DFT results

trigonal NiMoP8 (10-12) [P-31c], NM calculation | r2SCAN meta-GGA | γ_surf: 1.02 J/m^2
La3Th3Si4 [Amm2], (113) surface | r2SCAN meta-GGA | γ_surf: 1.10 J/m^2
rhombohedral CrTlS2 (01-18) [R3m] | r2SCAN meta-GGA | γ_surf: 0.39 J/m^2
rhombohedral CrSc3Mg2S8 (11-23) [R-3m] | r2SCAN meta-GGA | γ_surf: 0.82 J/m^2
trigonal ScY2N3 (10-12) [P-3m1] | r2SCAN meta-GGA | γ_surf: 1.13 J/m^2
tetragonal Al2Co3Fe (103) [P4/mmm] | r2SCAN meta-GGA | γ_surf: 2.45 J/m^2
tetragonal RuTiSr2O6 (001) [P4/mmm] | r2SCAN meta-GGA | γ_surf: 1.25 J/m^2
trigonal Ni2Sr3H9 (0001) [P-3m1] | r2SCAN meta-GGA | γ_surf: 0.52 J/m^2
AgGa5S8 [P-42m], (001) surface | r2SCAN meta-GGA (remark: may be polar) | γ_surf: 0.55 J/m^2
Cu2ZnGeTeS3 [Cm], (010) surface | r2SCAN meta-GGA | γ_surf: 0.50 J/m^2
Ta2V2C3 [C2/m], (001) surface | r2SCAN meta-GGA | γ_surf: 2.41 J/m^2
cubic perovskite SrCrO3 [Pm-3m], (211) surface | r2SCAN meta-GGA | γ_surf: 0.76 J/m^2
orthorhombic GaRh5Zr2 (031) [Pbam] | r2SCAN meta-GGA | γ_surf: 2.30 J/m^2
orthorhombic CoWB (101) [Pnma], NM calculation | r2SCAN meta-GGA | γ_surf: 3.98 J/m^2
orthorhombic V3B4 (015) [Immm] | r2SCAN meta-GGA | γ_surf: 3.31 J/m^2
hexagonal GaNb4C2 (10-11) [P6_3/mmc] | r2SCAN meta-GGA | γ_surf: 2.48 J/m^2
B2 AuZn [Pm-3m], (221) surface | r2SCAN meta-GGA | γ_surf: 0.94 J/m^2
tetragonal Co5SiB2 (211) [I4/mcm] | r2SCAN meta-GGA | γ_surf: 2.52 J/m^2
tetragonal Ir4Fe3 (103) [I4/mmm] | r2SCAN meta-GGA (remark: perhaps lowered by a distortion) | γ_surf: 2.47 J/m^2
orthorhombic NiVGe (101) [Pnma] | r2SCAN meta-GGA | γ_surf: 2.00 J/m^2
tetragonal CoNb4Si (112) [P4/mcc], NM calculation | r2SCAN meta-GGA | γ_surf: 2.60 J/m^2
tetragonal Ta3ZrC4 (100) [I4/mmm] | r2SCAN meta-GGA | γ_surf: 1.70 J/m^2
monoclinic VTi2O5 (310) [C2/c] | r2SCAN meta-GGA | γ_surf: 1.35 J/m^2
tetragonal Sn2HgMgP4 (101) [I-4] | r2SCAN meta-GGA (remark: may be polar) | γ_surf: 0.76 J/m^2
orthorhombic Pt3Co3Ti2 (111) [Pmmm] | r2SCAN meta-GGA | γ_surf: 2.39 J/m^2
CuAu-ordered Ga2SbAs [P-4m2], (112) surface | r2SCAN meta-GGA | γ_surf: 0.58 J/m^2
hexagonal SrNaP (11-20) [P-62m] | r2SCAN meta-GGA (remark: may be polar) | γ_surf: 0.77 J/m^2
orthorhombic strontium hydroxide (101) [Pnma] | r²SCAN+rVV10 | γ_surf: 0.45 J/m^2
hexagonal AlCuY (11-20) [P-62m] | r2SCAN meta-GGA | γ_surf: 1.46 J/m^2
tetragonal Au8Nb (100) [I4/mmm] | r2SCAN meta-GGA | γ_surf: 0.97 J/m^2
tetragonal Ga7Ca2Ge (110) [P-4m2] | r2SCAN meta-GGA | γ_surf: 0.63 J/m^2
rhombohedral ordered Zr0.75Ti0.25Fe2 (10-14) [R3m] | r2SCAN meta-GGA | γ_surf: 2.52 J/m^2